Formula & System & Functional & Remark & ⁴⁷Ti isotropic hyperfine coupling constant [MHz] \\
\hline
rutile (TiO$_2$) & defect pair of substitutional fluorine on the oxygen site and substitutional fluorine on the oxygen site, charge 0, spin 1, about C2 symmetry, nucleus: Ti with 6 O at 1.91 to 2.00 Å, 3.56 Å from the atom with the most spin, mean of 2 alike & r2SCAN on HSE06 geometries & hardly checked against measurements for such a metal; much of the isotropic part may be the PAW potential's error; the orbital term is left out, and may be large; in a test radical the isotropic part was over 25% off the all-electron value & -0.97 \\